[LDA] Ti3Zn2Cd (Cmmm) (remark: doubtful: it includes the strain energy of another functional's geometry): formation energy = -0.11 eV atom⁻¹
[GGA-PBEsol] AgAlSiTe3Se (P1): relative permittivity εr (electronic contribution, averaged over directions) = 9.939, mean long-wavelength refractive index = 3.153
[r2SCAN+D3(BJ)] NbCdI4 (C2/m), lattice parameters set to VCdI4 values: density of states within about 0.2 eV of the Fermi energy = 1.037 states/eV per atom
[GGA-PBEsol] ZnCdSSe (Cm), biaxial ε∥ = -1%, (001) plane: average volume per atom = 23.2 A^3/atom